We ran r²SCAN+rVV10 on Mg5In3 (Fmmm) (remark: 87% if the elements aren't told apart) and found that its fractional area of the dominant set of symmetry-equivalent faces on the Wulff polyhedron is 43 %.
When HfZr4N5 (I4/m) is calculated with DFT-r2SCAN (remark: 100% if the elements aren't told apart), the fractional area of the dominant set of symmetry-equivalent faces on the Wulff polyhedron is 67 %.
When Ta5W2 (R-3m) is calculated with DFT-r2SCAN (remark: 60% if the elements aren't told apart), the fractional area of the dominant set of symmetry-equivalent faces on the Wulff polyhedron is 36 %.
We ran r²SCAN+rVV10 on La2Mg7 (P-3m1) (remark: 37% if the elements aren't told apart) and found that its fractional area of the dominant set of symmetry-equivalent faces on the Wulff polyhedron is 22 %.